r2SCANh run on BeMgH4 in I-4 finished: calculated bandgap = 5.5 eV
DFT (r2SCAN) run on ScB3C in Pbam finished: enthalpy of formation = -0.3 eV/atom